Formula & Space group & Method & Result \\
\hline
lithium manganese phosphide Li$_{2}$MnP$_{2}$ & P-3m1, No. 164 & r²SCAN & RMS Fermi velocity v$_{F}$,rms 3.90 10⁵ m/s; ω_p²(majority spin) − ω_p²(minority spin) 3.8 eV² \\
cesium sodium palladium phosphide CsNaPdP$_{2}$ & Cmcm, No. 63 & r2SCAN, of the electrons alone, at long wavelengths & optical birefringence 0.886; refractive index n 2.745 \\
lithium chromium sulfide LiCrS$_{2}$ & P-3m1, No. 164 & r²SCAN & highest hole effective mass in any crystal direction 8.67 mₑ; vertical energy spacing from the valence band edge to the next band below 0.05 eV; minimum CB to CB+1 separation ΔE$_{min}$ around the CBM 0.06 eV; minimum splitting between the top two valence bands near the VBM 0.01 eV \\
barium lead sulfide BaPb$_{4}$S$_{5}$ & I4/m, No. 87 & r2SCAN+rVV10 & volume per atom 28 Å³/atom \\
ZnAl2GeO6 & R3 & r²SCAN & highest hole effective mass in any crystal direction 2.83 mₑ; vertical energy spacing from the valence band edge to the next band below 0.27 eV; minimum CB to CB+1 separation ΔE$_{min}$ around the CBM 3.00 eV; minimum splitting between the top two valence bands near the VBM 0.10 eV \\
K2SnO2 & Pbcn & r2SCAN+rVV10 & heat of formation -1.6 eV atom⁻¹ \\
intermetallic YZnAl & P-3m1, No. 164 & PBEsol & resistivity of a square wire of width 8 nm at 300 K 49.1 uOhm cm \\
magnesium zinc oxide MgZnO$_{2}$ & Pna2$_{1}$, No. 33 & r²SCAN & heat of formation -2.3 eV atom⁻¹ \\